Computed values

r2SCAN meta-GGA predicts that vacancy-assisted yttrium migration in cubic AlOs (space group No. 221) (occupying the Al lattice site, associated with a missing Al atom) has a net Bader charge of the Y atom in the transition state of 1.50 e, a μ(Y) at the transition state of 0 μB, a relaxation volume at the saddle point of 14.4 Å³, a shortest Y-Os interatomic distance at the saddle point of 2.72 angstrom and a shortest Y-Al interatomic distance at the saddle point of 3.00 angstrom.
r2SCAN meta-GGA gives Y<sub>Zr</sub> in orthorhombic ZrSi<sub>2</sub> (space group No. 63) a partial charge on yttrium from Bader analysis of 1.47 e, an Y site moment, m(Y) of 0 μB, a relaxation volume of 7.6 Å³ and a d<sub>min</sub>(Y-Si) of 2.77 angstrom.
r2SCAN on r2SCAN+rVV10 geometries predicts that a surface Y atom (bonded to 5 O, and to 2 O of the adsorbate; 1.4 Å below the adsorbate-free surface's top heavy atom) beside reacted acetylacetone (enol) (split into C5H7O2 (on Y) and H (on O)) on fluorinated bixbyite Y<sub>2</sub>O<sub>3</sub>(111) surface (3.1 bridging F/nm²) (adsorption density 0.52 nm⁻²) (remark: other products may be lower) has an initial-state Bader charge of Y (no core hole) of 2.25 e and a final-state Bader charge of Y, including the core-hole charge of 2.57 e.
r2SCAN meta-GGA predicts that Y<sub>Rh</sub> in cubic Rh (space group No. 225) has a partial charge on yttrium from Bader analysis of 1.58 e, an Y site moment, m(Y) of 0 μB, a relaxation volume of 9.6 Å³ and a d<sub>min</sub>(Y-Rh) of 2.76 angstrom.
r2SCAN meta-GGA gives Y<sub>Ti</sub> in orthorhombic TiSi<sub>2</sub> (space group No. 70) a partial charge on yttrium from Bader analysis of 1.36 e, an Y site moment, m(Y) of 0 μB, a relaxation volume of 16.4 Å³, a d<sub>min</sub>(Y-Si) of 2.68 angstrom and a d<sub>min</sub>(Y-Ti) of 3.21 angstrom.
r2SCAN meta-GGA predicts that an excess Y atom in non-crystalline Ni<sub>50</sub>Zr<sub>50</sub> (geometry-optimized from the largest cavities, site average) (remark: a learned potential made the glass) has a Bader charge of Y at rest of 1.35 e, a Bader volume of Y at rest of 15.9 Å³, a μ(Y) at the equilibrium site of 0 μB and an equilibrium distance between Y and the closest atom of 2.65 angstrom.